Calculated properties

compound, system, theory, remark, result
m-hafnium oxide, "barium–vacancy defect pair (Ba_Hf–V_O), charge -3, spin 1/2, on the O site with 3 Hf at a mean 2.08 Å, about C1 symmetry, nucleus: Ba with 7 O at 2.39 to 3.08 Å, part of the defect, 3.39 Å from the atom with the most spin", HSE06, the isotropic part lacks core polarization, principal ¹³⁷Ba hyperfine value (smallest in size) -9.61 MHz; principal ¹³⁷Ba hyperfine value (middle in size) 11.2 MHz; principal ¹³⁷Ba hyperfine value (largest in size) -15.4 MHz
bare (110)-oriented molybdenum surface, "C atom (bonded to 3 H and C; C-C 1.51 Å) of intact adsorbed Ru(EtCp)2, surface coverage 0.89 nm⁻²", r²SCAN on r²SCAN+rVV10 geometries, "partly dissociated, with a bond stretched by over 18%", "ground-state q_Bader(C) 0.01 e; final-state Bader charge of C, including the core-hole charge -1.10 e; adsorbate Bader electron gain in the core-hole state (overstates charge transfer) 0.62"
bare (0001)-oriented ruthenium surface, "Cl atom (bonded to Nb, and to 2 Ru of the surface; one of 2 alike) of intact adsorbed NbCl5, surface coverage 0.99 nm⁻²", r²SCAN ΔSCF on r²SCAN+rVV10 geometries, not checked against measurements, "ΔEB(Cl 2p3/2) + Φ(adsorbate-free surface), relative to the average over 5 Cl bonded to Nb in gaseous NbCl5 -1.96 eV; initial-state part of the Cl 2p3/2 shift (relative to Cl bonded to Nb in gaseous NbCl5, a mean over 5 such atoms, after adding the adsorbate-free surface's work function) 0.58 eV; final-state (screening) part of the Cl 2p3/2 shift (relative to Cl bonded to Nb in gaseous NbCl5, a mean over 5 such atoms, after adding the adsorbate-free surface's work function) -2.54 eV"
palladium interstitial in amorphous Ti37Al27C36, "initially placed in the largest voids and relaxed, averaged over sites", PBEsol on r²SCAN geometries, "not checked against measurements; a learned potential made the glass; an estimate, as the glass settled further at some sites", solution energy referenced to bulk Pd -1.04 eV
α-cristobalite SiO2(101) with a single-silanol surface concentration of 4.9 × 10¹⁴ cm⁻², "reaction O-SiH3* + Me2NNH2 → O-SiH2(NHNMe2)* + H2 (co-reactant's ligand exchange; following O-H* + SiH3(NiPr2) → O-SiH3* + HNiPr2; the grafted Si is bonded to one O of the surface), 1.63 nm² supercell", HSE06-D3(BJ)//r²SCAN+rVV10 with a ωB97M-V cluster correction, not checked against measurements, "adsorption energy E_ads of the reactant (negative = exothermic) -0.93 eV; energy of the separated products relative to the separated reactants -0.82 eV; energy of the adsorbed products relative to the separated reactants, prior to desorption -0.93 eV; ΔE for desorption of the volatile product 0.11 eV"
gaseous Zr(NCO)(OMe)3, name: (isocyanato)trimethoxozirconium, binary-encounter-Bethe (BEB) theory on G0W0 levels//ωB97X-D3(BJ), not checked against measurements, maximum of the total ionization cross section σ_ion(E) for electron collisions 23.7 Å²; energy of the electron-impact ionisation cross-section maximum 84 eV
In dangling bond (backed by two As and two O) near the Al2O3/In-terminated InAs(001) interface, "1.0 Å into the InAs from interface 1, the upper cation-terminated (001) face of InAs against Al2O3, total charge +1, reaction: In-H + H on an anion → bare In + H2", r2SCAN, "one path at one site in one model; may include a change elsewhere in the stack; the reactants have a lower arrangement; only H's modes are counted, with one too many at the saddle; not checked against measurements", "ΔE_ZPE‡ (forward, H) -0.036 eV; ΔE_ZPE‡ (forward, D) -0.025 eV; change in reverse barrier height due to zero-point energy, H case 0.088 eV; ZPE(transition state) − ZPE(final state) for deuterium 0.062 eV; ΔE_ZPE (reaction, H) -0.124 eV; ΔZPE of reaction for D -0.087 eV"
the reaction Zr(N(CH3)2)3* → Zr(N(CH3)2)2* + N(CH3)2* on Al-terminated D023-ZrAl3(110), -, harmonic transition-state theory on RPBE//rev-vdW-DF2, -, "log10 kf(200 °C) in s⁻¹ 2.6; log10 kf(300 °C) in s⁻¹ 4.3; log10 kf(400 °C) in s⁻¹ 5.6; log10 of the site-normalized backward rate constant in s⁻¹ at unit coverages, 300 °C -0.6"
amorphous In-Ga-Zn oxide (In:Ga:Zn = 1:1:2), "In atom (bonded to 6 O; 2.63 Å from the defect) at interstitial H (charge -1; as a hydroxyl; nearest metals Zn at 2.4 Å, In at 2.6 Å, In at 2.7 Å, Ga at 2.9 Å and Zn at 2.9 Å)", r2SCAN, "such values missed their lab check, which had only other elements; a learned potential made the glass; it may ionize in a larger cell; metals trap two of the electrons, and in HSE06 such forms are almost never as stable as charge +1; includes a lasting rearrangement of the glass; the sign means little, as η is near 1", nuclear quadrupole interaction constant C_Q(¹¹⁵In) -253 MHz; quadrupole asymmetry parameter η 0.90
a proton bound to N at the 180° domain wall on (21-30) in wurtzite AlN, "an IDB* with a kink every 2½ cells, whose step moves those kinks, charge +1, one defect per 123 Å² of wall", r²SCAN on r²SCAN+rVV10 geometries, "not checked against measurements; uncorrected for its images' field, which can attract the wall", defect–domain-wall binding energy (positive = attractive) 0.525 eV; energy difference between the two domains (absolute value) 0.000 eV
an N vacancy near the interface of Si3N4 on the polar faces of Al0.25Ga0.75N, "5.3 Å into the amorphous Si3N4 from interface 2, the N face, (000-1), of Al0.25Ga0.75N against Si3N4, total charge +2, reaction: H in the N vacancy → the vacancy + H on a nearby anion", r²SCAN + harmonic transition-state theory, one path at one site in one model; a route with other bond changes is lower; the products have a lower arrangement; only H's modes are counted; no tunnelling; not checked against measurements, "reverse-rate isotope ratio, H over D, at T = 125 °C 4.8; reverse-rate isotope ratio, H over D, at T = 400 °C 2.6"
cleavage of the Al–O bond by aqueous F⁻ in the AlCl2(H2O)-OAl(OH)2(H2O) cluster model of Al2O3, "plus 3 explicit H2O, etchant conc. 1 M, route beginning with attachment of the incoming group to the metal", B3LYP-D4/C-PCM, "this method missed its lab check; the metal has fewer neighbors than in many solids, so may react far more easily than its film; the metal may hold too few waters; ωB97M-V's barriers on metals are below measured ones; forms with a further bridge, which can be much lower, were left out", "Gibbs free energy rise ΔG (25 °C, between the two barrier-defining points of ωB97M-V) 37.1 kJ mol⁻¹"
a-In-Ga-O (cation ratio In:Ga = 1:2), "O atom (neighbours Ga at 1.82 Å (which has 4 O), In at 2.11 Å (6 O), In at 2.14 Å (6 O); 3.88 Å from the defect) at an O vacancy (charge 0; the missing O was bonded to 1 In and 2 Ga; nearest metals Ga at 1.6 Å, Ga at 1.8 Å, In at 2.2 Å, Ga at 3.2 Å and Ga at 3.5 Å), convolved with a 1 eV broadening function, energies calibrated on the observed peak of ZnO", r²SCAN with half a core hole, such values missed their lab check; a learned potential made the glass, oxygen K-edge photoabsorption onset (defined by σ reaching 0.25 Mb) 531.89 eV; centroid energy of the O K-edge absorption spectrum between 528 and 548 eV 538.86 eV; O K-edge NEXAFS peak position (1st of 4) 534.2 eV; O K-edge NEXAFS peak energy (2nd peak out of 4) 535.7 eV; O K-edge absorption peak energy (3rd of 4 peaks) 539.2 eV; O K-edge XANES peak energy (peak 4 of 4) 543.2 eV
GaN (gallium nitride), "lithium–silicon defect pair (Li_Ga–Si_Ga), lowest formation energy configuration for each q", HSE06, not checked against measurements, "relaxation volume ΔV_rel of the 0 charge state -3.1 Å³; slope of the defect formation energy versus biaxial strain in the (001) plane (tensile positive) for charge state 0 38 meV/%; lowest slope of formation energy vs. tensile strain among defect orientations, uniaxial stress along [100], charge 0 11 meV/%; maximum ∂E_form/∂ε over orientations, uniaxial tension along [100] with lateral relaxation, charge state 0 14 meV/%"
a-Ga-Zn-O (cation ratio Ga:Zn = 2:1), "Ga atom (bonded to 4 O at 1.81 to 1.87 Å), non-defective cell, melt-quench realization 8", HSE06 on r²SCAN geometries, "such values missed their lab check; a learned potential made the glass; the sign means little, as η is near 1", quadrupole interaction constant C_Q of the ⁷¹Ga nucleus 12.1 MHz
clean GaAs(110) surface, "surface Ga atom (bonded to 3 As, and to Cl of the adsorbate; 0.5 Å below the adsorbate-free surface's top heavy atom) beside intact adsorbed ZrCl4, surface coverage 0.74 nm⁻²", PBEsol ΔSCF on r²SCAN+rVV10 geometries, "its lab check passed, but had no case like this; its calibration, in a metal, may not carry over", "Ga 2p3/2 BE (vs. E_vac of the adsorbate-free surface, one-point calibration to experiment) 1121.84 eV"